Formula & Space group & System & Method & Result \\
\hline
monoclinic CaLu$_2$Hf$_4$N$_4$S$_6$ & Pm, No. 6 & no spin & HSE06 hybrid DFT & calculated energy gap 1.4 eV \\
monoclinic MnAs$_8$Te & P2$_1$/m, No. 11 & - & r2SCAN meta-GGA & E$_{form}$ -0.1 eV atom⁻¹ \\
cubic Mg$_3$SbN & Pm$\bar{3}$m, No. 221 & - & DFT (PBE) & V/N 17 A^3/atom \\
ZnCrO4 & Cmcm & - & r2SCAN meta-GGA & magnetization M 0.0 Bohr magnetons per atom \\